Q: What does DFT (r2SCAN) give for an In atom (bonded to 5 O; 2.85 Å from the defect) at interstitial H (charge -1; as H on metal; nearest metals In at 1.8 Å, In at 2.9 Å, Zn at 3.3 Å, In at 3.4 Å and Zn at 3.5 Å) in InGaZnO4 (amorphous, low density, 5.24 g/cm³) (remark: such values missed their lab check, which had only other elements; a learned potential made the glass; usually not the lowest form at this charge)?
A: The quadrupole coupling C_Q of ¹¹⁵In is 298 MHz and the field-gradient asymmetry η is 0.86.